Compound; Space group; System; Method; Remark; Result
Hg2GeSe4; I-42m; -; MS0; -; "strong-absorption onset (α = 10 μm⁻¹) 1.949 eV; R at 589 nm 32.10 %; index of refraction n for 589 nm light 3.495; extinction coefficient at 589 nm 0.619; index of refraction n for 193 nm light 1.974; extinction coefficient at 193 nm 1.537"
Ca2In; Cmcm; -; r²SCAN+rVV10; doubtful; N(E) within ~0.2 eV of E_F 0.690 states/eV per atom
La2Sb2Te3; R-3m; -; DFT-LDA; -; average volume per atom 31.5 Å^3/atom
Ba3SrAu2O; C2/m; under uniaxial strain of -0.5% in the [010] direction; DFT (PBEsol); doubtful: it relaxed to a cell whose proportions differ from the given one's by over 8%; average volume per atom 31.0 Å^3/atom
In6Te2Se3S; P3m1; -; rev-vdW-DF2; -; "elastic stiffness c44 10.31 GPa; ν (Hill average) 0.261"
YRh2B2C; I4/mmm; at 20 GPa; r2SCAN meta-GGA; -; minimum optical phonon frequency ω_min at the Γ point (imaginary modes negative) 121.2 cm-1
LaPt4CuGa2; R-3m; -; DFT (PBEsol); -; formation energy -0.70 eV/atom
Mg2Pt4B; Cmmm; at 3 GPa; DFT-LDA; -; theoretical band gap 0.00 eV